DFT results

crystal; space group; method; result
1T-TiTe₂; -; r2SCAN meta-GGA; "solar absorption efficiency of a flat surface 57 %; negative of the ratio of the real to the imaginary part of the permittivity at 250 nm 0.20; reflectance at 250 nm 38 %; T_vis (daylight, 10 nm thick film) 48 %; polarization-dependent reflectance difference (250 nm) 13 points"
VPt₈; No. 139; r2SCAN meta-GGA; "solar absorption efficiency of a flat surface 24 %; negative of the ratio of the real to the imaginary part of the permittivity at 633 nm 0.85; reflectance at 633 nm 78 %; T_vis (daylight, 10 nm thick film) 12 %"
Y3Pd4; R-3; r2SCAN meta-GGA; "solar absorption efficiency of a flat surface 42 %; negative of the ratio of the real to the imaginary part of the permittivity at 633 nm 0.36; reflectance at 633 nm 55 %; T_vis (daylight, 10 nm thick film) 38 %; polarization-dependent reflectance difference (633 nm) 0 points; principal plasma energy ratio ħω_p,mid/ħω_p,max 0.92"
YIr₃B; No. 221; r2SCAN meta-GGA; "solar absorption efficiency of a flat surface 50 %; negative of the ratio of the real to the imaginary part of the permittivity at 633 nm 0.00; reflectance at 633 nm 43 %; T_vis (daylight, 10 nm thick film) 23 %; polarization-dependent reflectance difference (633 nm) 0 points; avg. imaginary dielectric constant from band-to-band transitions (800–2500 nm) 18.6"